Calculated properties

supported Au_5 cluster on bare GaN(10-10), lowest form found, unreacted with the surface
functional: GGA-PBEsol
remark: the same calculation in r2SCAN+rVV10 missed its lab check; a larger cell may hold a lower, longer shape
average adatom–adatom binding energy per atom of the cluster, isolated-adatom reference (positive = attractive): 0.89 eV
detachment energy of one atom to an isolated adatom: 1.03 eV
formation energy per atom relative to the bulk metal: 0.72 eV
average binding energy per atom of the supported cluster, free-atom reference (positive = bound): 3.01 eV
reaction energy for dissociation into adsorbed fragments of 3 and 2 atoms: 0.98 eV

gas-phase reaction Ag(NEt2) → AgH + EtN=CHMe
functional: ωB97M-V//PBE0-D3(BJ)
remark: not checked against measurements
ΔH‡ (298 K), one step: 141.0 kJ/mol
ΔG^‡ for one step at 298 K, 1 bar: 139 kJ/mol
ΔG^‡ for one step at 500 K, 1 bar: 138 kJ/mol
ΔG^‡ for one step at 700 K, 1 bar: 137 kJ/mol

reaction Si2* → 2 Si* on Si-terminated PtSi(011) (axes b < a < c)
functional: harmonic transition-state theory on r2SCAN+rVV10//rev-vdW-DF2
remark: the same calculation in rev-vdW-DF2 missed its lab check on barriers
log10(kf/s⁻¹) at 200 °C: 6.9
log10(kf/s⁻¹) at 300 °C: 7.9
log10(kf/s⁻¹) at 400 °C: 8.7
log10(k_rev/s⁻¹) at 300 °C, per site at unit coverages: 8.6

amorphous In-Ga-Zn oxide (In:Ga:Zn = 5:1:3), Ga atom (bonded to 5 O at 1.84 to 2.06 Å), defect-free, quenched sample 3
functional: LAK on r2SCAN geometries
remark: such values missed their lab check; a learned potential made the glass
⁷¹Ga QCC (C_Q): -14.6 MHz

gaseous Al(N(CH3)2)3, 10 Pa in 100 Pa of N2
functional: PBE0-D3(BJ)
remark: not checked against measurements
log10 of the equilibrium monomer fraction at 100 °C, per formula unit: -7.0
log10 of the equilibrium monomer fraction at 200 °C, per formula unit: -4.0
log10 of the equilibrium monomer fraction at 300 °C, per formula unit: -2.0
log10 of the equilibrium monomer fraction at 400 °C, per formula unit: -0.7

Mo native oxide, modeled as a-MoO3 with 4.1 OH/nm², reaction O-H* + MoOF4 → O-MoOF3* + HF, 1.46 nm² cell
functional: rev-vdW-DF2//r2SCAN+rVV10
remark: not checked against measurements; one patch of a glass that a learned potential made; other bonds change too; the product isn't quite the equation's
reaction energy including product desorption, relative to the separated reactants: 0.25 eV

Sb monomer on Co(0001)
functional: RPBE
remark: the same calculation in r2SCAN+rVV10 missed its lab check on barriers
hopping barrier along the easiest diffusion direction: 0.033 eV

elementary step MoO2* → MoO* + O* on O-covered Mo(110) with 10.7 preadsorbed O atoms per nm², 1.12 nm² cell
functional: r2SCAN+rVV10//rev-vdW-DF2
remark: this method puts whole depositions too far uphill; the layer rearranges into a higher form than its reference, and a lower one may exist; an adsorbed state may be short-lived; the layer has a lower arrangement that the search missed
reaction energy relative to isolated adsorbed species, without coadsorbate interactions: -0.79 eV

(100)-oriented HfF4 surface, reaction Hf(NH3)* + 4 F* → Hf vacancy + HfF4(NH3)(g) at a top Hf atom (originally bonded to 6 F), 1.52 nm² cell
functional: ωB97M-V//r2SCAN+rVV10
remark: not checked against measurements
E_des(etch product): 4.30 eV

additional Cl atom in a-Ta4N5, mean over cells, most stable site half filled in equilibrium with ideal Cl2 gas
functional: PBEsol on rescaled r2SCAN geometries
remark: not checked against measurements; a most stable site has a host atom moved to another place, and a lower one may have been missed; the glass itself settled at a site, which makes this unsure; a learned potential made the glass
lg(p_gas/bar) at 25 °C: -13.9
lg(p_gas/bar) at 100 °C: -9.2
lg(p_gas/bar) at 400 °C: -0.9

zinc-blende Ge0.5Si0.5, zinc in an interstitial position (Zn_i), ordered model, neutral, 1e20 defects/cm³
functional: r2SCAN + T-matrix and Boltzmann transport
remark: this method missed its lab check; the real, disordered material conducts heat much less well
mean phonon-defect scattering rate at 0.5 THz (force-constant perturbation only): 0.010 ns⁻¹
mean phonon-defect scattering rate at 1 THz (force-constant perturbation only): 0.16 ns⁻¹
mean phonon-defect scattering rate at 1.5 THz (force-constant perturbation only): 0.92 ns⁻¹
mean phonon-defect scattering rate at 2 THz (force-constant perturbation only): 5.0 ns⁻¹
mean phonon-defect scattering rate at 3 THz (force-constant perturbation only): 42 ns⁻¹
mean phonon-defect scattering rate at 4 THz (force-constant perturbation only): 28 ns⁻¹

gaseous Ga(C3H9As)I3 (C3H9As has SMILES C[As](C)C), from the crystal with space group P-1
functional: rev-vdW-DF2
net dipole moment: 7.33 D
lowest vibrational frequency in the harmonic approximation: 24 cm^-1
average Ga–I bond length: 2.545 Å
average Ga–As bond length: 2.503 Å

C2H5 adsorbed on Si-terminated TaSi2(10-12)
functional: optB88-vdW//rev-vdW-DF2
remark: the same calculation in rev-vdW-DF2 missed its lab check
formation energy ΔEf with respect to gaseous CH4 and H2: 0.63 eV

the reaction AlH2(N(CH3)3)* → AlH2* + N(CH3)3* on Al-terminated Al3Ta(110)
functional: r2SCAN+rVV10//rev-vdW-DF2
remark: this method puts whole depositions too far uphill
reaction energy relative to isolated adsorbed species, without coadsorbate interactions: 0.22 eV

a-InGaO (In:Ga = 1:1), Ga atom (bonded to 4 O; to 5 O without the defect; 2.51 Å from the defect) at an O vacancy (charge 0; the missing O was bonded to 3 Ga; nearest metals Ga at 1.5 Å, Ga at 1.7 Å, Ga at 2.5 Å, In at 3.0 Å and Ga at 3.3 Å)
functional: r2SCAN meta-GGA
remark: not checked against measurements; a learned potential made the glass; with the core hole its sign may differ
initial-state chemical shift of the Ga 1s binding energy from its mean in the defect-free film: 0.05 eV
Ga 1s binding energy shift without final-state effects, relative to the same atom in the absence of the defect: 0.33 eV

CuAl2 (I4/mcm), B trapped at a vacancy of Al, B next to 4 Al and 4 Cu
functional: RPBE on rescaled r2SCAN geometries
remark: not checked against measurements
interstitial B–vacancy binding energy without zero-point correction (positive = attractive): 0.34 eV
trapping energy of interstitial boron at the vacancy (positive if trapping is favourable, including r2SCAN zero-point energy): 0.36 eV